Computed values

Task: estimate the HSE06 result for NaP3Si2 (C2/c, #15).
Answer: calculated bandgap energy 1.39 eV

Q: What does r2SCAN give for the actinium copper germanide Ac3Cu4Ge4 (Immm, #71)?
A: The calculated bandgap energy is 0.00 eV.

Task: estimate the HSE06 result for Mg4CdIn2Ga4O8(PO4)4 (C2/m).
Answer: calculated bandgap energy 4.40 eV

Q: What does HSE06 give for the potassium tantalum telluride KTaTe2 (P63/mmc, #194)?
A: The calculated bandgap energy is 1.01 eV.

Q: What does HSE06 give for B6O12W (R-3, #148)?
A: The calculated bandgap energy is 4.93 eV.

Task: estimate the r2SCAN result for Fe2SiB2 (P4/mbm).
Answer: calculated bandgap energy 0.00 eV

Task: estimate the HSE06 result for α-eucryptite (AlLiO4Si).
Answer: calculated bandgap energy 7.04 eV

Q: What does r²SCAN+rVV10 give for NaHS4 (P-1)?
A: The calculated bandgap energy is 2.10 eV.

Q: What does HSE06 give for AsGa3S3 (P2221, #17)?
A: The calculated bandgap energy is 2.05 eV.

Q: What does HSE06 give for the magnesium gallium technetium nitride MgGa14TcN16 (Cm, #8)?
A: The calculated bandgap energy is 1.75 eV.

Task: estimate the an optimally tuned hybrid with spin-orbit coupling result for AgCl11K12O6Rb12 (C2, #5).
Answer: calculated bandgap energy 3.96 eV

Task: estimate the HSE06+D3 result for As2CsGaLiNa (Pbcm, #57).
Answer: calculated bandgap energy 1.61 eV

Task: estimate the r2SCAN result for GeSSnTe (P63mc, #186).
Answer: calculated bandgap energy 0.12 eV

Q: What does HSE06 give for InGaTe2 (R3m)?
A: The calculated bandgap energy is 1.07 eV.

Q: What does r2SCAN give for AsCu3Te4 (P-43m, #215)?
A: The calculated bandgap energy is 0.00 eV.

Q: What does HSE06 give for the lithium calcium copper oxide LiCa7Cu8O16 (Cm, #8)?
A: The calculated bandgap energy is 0.34 eV.

Task: estimate the HSE06 result for MgNiTi4O10 (Pmma).
Answer: calculated bandgap energy 3.43 eV

Task: estimate the GW (G0W0@r²SCAN) result for BCNa (Cmce, #64).
Answer: calculated bandgap energy 1.24 eV

Task: estimate the HSE06 result for AsCu3S2Se2 (C2, #5).
Answer: calculated bandgap energy 0.77 eV

Task: estimate the r2SCAN result for Ca4ZnSi3 (Imm2).
Answer: calculated bandgap energy 0.00 eV

Q: What does HSE06 give for Y2AlCr2F15 (R-3)?
A: The calculated bandgap energy is 5.49 eV.

Task: estimate the DD-r²SCANH with spin-orbit coupling result for O6Te2Zr (P21/c, #14).
Answer: calculated bandgap energy 5.36 eV

Q: What does HSE06 give for CaTi2O4-type magnesium aluminate?
A: The calculated bandgap energy is 7.18 eV.

Task: estimate the LDA result for Ce4NiSb4 (I-42m).
Answer: calculated bandgap energy 0.00 eV